Calculated properties

TaNb2Mo3 (Cmm2), Zr substituting for Ta, 1 in 4 by PBEsol -> ΔE_sub 0.60 eV
In5Ga3Se4S4 (P1), Br substituting for Se (site 2 of 4), 1 in 8 by rVV10 (remark: doubtful) -> net μ_spin per cell 0.333 Bohr magnetons, largest single-site spin moment (m_max) 0.037 Bohr magnetons
rhombohedral Sb₂Se₂Te (R3̄m, No. 166), cadmium substituting for antimony, 1/14 substitution by HSE06 -> calculated maximum gap around the Fermi energy 0.804 eV, calculated energy gap between occupied and unoccupied states 0.000 eV
monoclinic Zr₂Sn₃S₃Se₇ (Cm, No. 8) by r2SCAN+D3(BJ) -> unit-cell edge length a 23.59 Å, b-axis length 3.758 Å, lattice constant c 8.883 Å, ρ_calc 5.175 g/cc, average nearest-neighbor distance ⟨d_NN⟩ 2.631 Å, conventional unit cell angle β 104.5 °
InGa6P3As4 (P1), neutral Ga vacancy (site 6 of 6), 28-atom cell, from the pure elements by PET-MAD-S 1.6 (machine-learned potential) -> formation energy 3.97 eV
monoclinic MgPb₄S₄Se (C2/m, No. 12) by r2SCAN -> formation energy -0.85 eV atom⁻¹
SrVCoP2 (I-4m2), Cu substituting for Co, 1 in 5 by r2SCAN+rVV10 -> DOS within ~0.4 eV of E_F 0.553 states/eV per atom, spin polarization around the Fermi energy -4.77 %, net μ_spin per cell 9.567 Bohr magnetons, largest single-site spin moment (m_max) 1.252 Bohr magnetons
rhombohedral MnNiF₆ (R3̄, No. 148) by LDA+U -> largest single-site spin moment (m_max) 2.883 Bohr magnetons
tetragonal Ag₇Cu₃(110) slab (P4mm, No. 99), d_slab = 6.0 Å by r2SCAN+SOC -> E_vac − E_F 4.40 eV
trigonal NiCu₂Zn₃ (P3̄m1, No. 164), silver substituting for copper (site 3 of 3), 1/12 substitution by r2SCAN+SOC -> DOS within ~0.4 eV of E_F 0.340 states/eV per atom
tetragonal TiAl₄ (I4/m, No. 87) by RPA@r2SCAN (remark: doubtful: it includes the strain energy of another functional's geometry) -> formation energy -0.22 eV atom⁻¹
monoclinic MgPb₄S₂Se₃ (Cm, No. 8) by HSE06 -> calculated maximum gap around the Fermi energy 0.714 eV, calculated energy gap between occupied and unoccupied states 0.714 eV
Pb7Ga2 (P-31m) by PET-MAD-S 1.6 (machine-learned potential) -> isotropic shear modulus μ (Hill approximation) 4.78 GPa, Young's modulus (Voigt–Reuss–Hill average) 13.83 GPa, C11 52.64 GPa, C12 40.68 GPa, C13 36.40 GPa, C33 57.79 GPa
MnFe4Pt4Ni (P4mm) by PBEsol (remark: not the ground state) -> bulk modulus 221 GPa
tetragonal Ti₃AuAl₂(110) slab (P4/mmm, No. 123), d_slab = 8.0 Å by PBEsol -> DOS within ~0.2 eV of E_F 1.226 states/eV per atom
LaAu2Ag2 (I4/mmm), (100) surface, 8.0 Å film by LDA (remark: doubtful: it includes the strain energy of another functional's geometry) -> surface energy γ 1.25 J/m2
rhombohedral Zr₂WVC₄(112̄0) slab (R3m, No. 160), d_slab = 7.9 Å by r2SCAN -> average nearest-neighbor distance ⟨d_NN⟩ 2.082 Å, slab thickness between the outermost nuclei 6.529 Å, minimum interatomic distance 1.876 Å
cubic Ni₆In₂N(111) slab (Fm3̄m, No. 225), d_slab = 4.3 Å by HSE06 -> E_vac − E_F 4.71 eV
MgIn2SnO6 (R3), neutral Mg vacancy, 40-atom cell, from the pure elements by LAK (remark: doubtful: it includes the strain energy of another functional's geometry) -> formation energy 9.93 eV
cubic V₆CrGe (Pm3̄, No. 200), neutral chromium-site vacancy, 32-atom host supercell, chemical potentials taken from the elemental phases by TPSS (remark: doubtful: it includes the strain energy of another functional's geometry) -> formation energy 3.00 eV
trigonal Mg₇In₂(112̄0) slab (P3̄1m, No. 162), d_slab = 11.0 Å by PBEsol -> calculated energy gap 0.00 eV
trigonal PdSn₆Bi₂ (P31m, No. 157), cadmium substituting for bismuth, 1/6 substitution by HSE06 (remark: doubtful: it includes the strain energy of another functional's geometry) -> ΔE_sub -0.11 eV
tetragonal Ag₂ZnIn (I4/mmm, No. 139) by GAM -> DOS within ~0.2 eV of E_F 0.284 states/eV per atom, Fermi-surface average of v_F 11.25 10⁵ m/s
hexagonal ZrNb₂N₃ (P6̄m2, No. 187), sulfur substituting for nitrogen (site 1 of 3), 1/24 substitution by LDA -> DOS within ~0.4 eV of E_F 0.315 states/eV per atom
monoclinic Ge₄Si₁₁C (Pm, No. 6), neutral silicon-site vacancy (site 8 of 11), 32-atom host supercell, chemical potentials taken from the elemental phases by HSE06 (remark: doubtful: it includes the strain energy of another functional's geometry) -> formation energy 3.34 eV
Ta2NbW5 (I4/mmm), (100) surface, 4.5 Å film by r2SCAN -> calculated energy gap 0.00 eV
tetragonal W₂B (I4/mcm, No. 140), gallium substituting for boron, 1/8 substitution by PBEsol -> DOS within ~0.4 eV of E_F 0.558 states/eV per atom
cubic Rb₂LaOsO₆ (Fm3̄m, No. 225) by HSE12s -> DOS within ~0.2 eV of E_F 0.408 states/eV per atom
tetragonal Ti₃Sb (I4/mmm, No. 139) by PBEsol+DMFT -> largest paramagnetic-state d-shell local moment at long times 0.600 Bohr magnetons, max. instantaneous d moment 1.753 Bohr magnetons
monoclinic SnGe₅ (P2₁, No. 4), neutral germanium-site vacancy (site 4 of 5), Sn-rich environment, 24 atoms per supercell by MACE-MPA-0 (machine-learned potential) -> formation energy 1.44 eV
A15 Zr₃Au (Pm3̄n, No. 223), copper substituting for gold, 1/8 substitution by r2SCAN -> DOS within ~0.4 eV of E_F 0.963 states/eV per atom
CaPtAl2 (R3m), (11-20) surface, 4.3 Å film by HSE06 -> E_vac − E_F 2.84 eV